Computed values

Compound & Symmetry & Functional & Result \\
\hline
Sr$_{2}$HgBiP & #11 & HSE06 & calculated band gap E$_{g}$ 0.20 eV \\
K$_{2}$ZnPt$_{2}$O$_{6}$ & #12 & HSE06 & calculated smallest valence-to-conduction band separation at the same k-point 3.79 eV; calculated E$_{g}$^SOC 3.62 eV; calculated minimum vertical band gap in the presence of SOC 3.78 eV \\
Ti3Fe2Ru & P4/mmm & r²SCAN & imaginary part of the interband dielectric function at 0.5 eV 53; imaginary part of the interband dielectric function at 0.75 eV 28; imaginary part of the interband dielectric function at 1 eV 28; imaginary part of the interband dielectric function at 1.25 eV 26; imaginary part of the interband dielectric function at 1.5 eV 29; imaginary part of the interband dielectric function at 2 eV 32 \\
ordered Zr$_{3}$In$_{0.5}$Al$_{0.5}$ & #200 & r²SCAN & first-neighbor distance r(Zr–Zr) 2.77 angstrom; nearest-neighbour Zr–Al distance 3.12 angstrom; nearest-neighbour Zr–In distance 3.13 angstrom \\
NaSm3GeS7 & P63 & r²SCAN shifted to the HSE06 gap & n(E ⊥ c) at 589 nm 2.65; n$_{c}$(589 nm) 2.68 \\
C$_{12}$H$_{18}$N$_{4}$O$_{6}$ & #14 & r²SCAN+rVV10 & mean atomic volume 9.0 A^3/atom \\
CaMnO$_{3}$ & #182 & r²SCAN & mean-field ordering temperature 527 K; paramagnetic Curie temperature θ$_{p}$ -498 K; bandwidth of the spin-wave dispersion 99 meV; maximum magnon velocity v$_{max}$ 37 km/s; slowest magnon speed 3.7 km/s \\
Sc$_{3}$TiNi$_{4}$ & #123 & r²SCAN & imaginary part of the interband dielectric function at 0.5 eV 96; imaginary part of the interband dielectric function at 0.75 eV 33; imaginary part of the interband dielectric function at 1 eV 20; imaginary part of the interband dielectric function at 1.25 eV 11; imaginary part of the interband dielectric function at 1.5 eV 9.0; imaginary part of the interband dielectric function at 2 eV 8.2 \\
Zr$_{4}$In & #74 & r²SCAN & rigidity modulus 34.1 GPa; elastic modulus (E) 91.4 GPa; Poisson's ratio (μ) 0.34; density 7.09 g/cm3; modulus of hydrostatic compression 95.6 GPa; universal anisotropy factor A$_{U}$ 0.56 \\
CoSeS & #198 & r²SCAN & mean atomic volume 15.5 A^3/atom \\
Y$_{2}$In$_{3}$Ge$_{3}$ & #47 & r²SCAN & per-atom electron population of the occupied Ge(4s) states 1.5; occupied Ge 4s band centre relative to E$_{F}$ -8.09 eV; per-atom electron population of the occupied Ge(4p) states 2.6; occupied Ge 4p band centre relative to E$_{F}$ -2.97 eV \\
NbCrFe & Amm2 & r²SCAN & plasma frequency ω$_{p}$ 2.20 eV; root-mean-square Fermi velocity 1.80 ×10⁵ m/s; ρλ 20.1 ×10⁻¹⁶ Ω m²; minimum plasma frequency 1.92 eV; highest plasma frequency ω$_{p}$ in any direction 2.39 eV; electrical resistivity times electron mean free path (ρ·λ) for transport along the best axis 17.9 ×10⁻¹⁶ Ω m² \\
YSc$_{2}$Rh$_{9}$ & #166 & r²SCAN & per-atom electron population of the occupied Y(4d) states 1.9; occupied Y 4d band centre relative to E$_{F}$ -2.63 eV; per-atom electron population of the occupied Sc(3d) states 1.7; occupied Sc 3d band centre relative to E$_{F}$ -2.14 eV; per-atom electron population of the occupied Rh(4d) states 8.3; occupied Rh 4d band centre relative to E$_{F}$ -2.70 eV \\
Sr$_{6}$In$_{2}$NF & #225 & r²SCAN+rVV10 & per-atom electron population of the occupied In(5s) states 1.6; occupied In 5s band centre relative to E$_{F}$ -4.93 eV; per-atom electron population of the occupied In(5p) states 3.5; occupied In 5p band centre relative to E$_{F}$ -0.78 eV; per-atom electron population of the occupied N(2p) states 4.9; occupied N 2p band centre relative to E$_{F}$ -2.27 eV \\
Rb2K3TlBr6 & C2/m & r²SCAN+rVV10 & valence-band separation E$_{v1}$ − E$_{v2}$ 0.65 eV \\
GaHf$_{4}$Se$_{8}$ & #166 & r²SCAN+rVV10 & average QTAIM atomic volume of Ga 18.9 Å³; average QTAIM atomic volume of Hf 13.3 Å³; average QTAIM atomic volume of Se 32.6 Å³ \\